{"formula": "BaW2TeO9", "sg": "P21, No. 4", "case": "nitrogen substitutional on oxygen (N_O), site 2a at 0.21 0.68 0.06, in the growth that favours it most", "xc": "r2SCAN with HSE06 band edges", "E_f(q = +3, EF = E_VBM) [eV]": -1.32, "E_f(q = +2, EF = E_VBM) [eV]": 1.31, "E_f(q = 0, EF = E_VBM) [eV]": 3.96, "E_f(q = -1, EF = E_VBM) [eV]": 5.73}
{"formula": "trigonal magnesium bismuthide", "case": "lithium substitutional on magnesium (Li_Mg), site 1a at 0 0 0, in the growth that favours it most", "xc": "r2SCAN+rVV10 with HSE06 band edges", "formation energy (EF = Eg/2) [eV]": 0.05}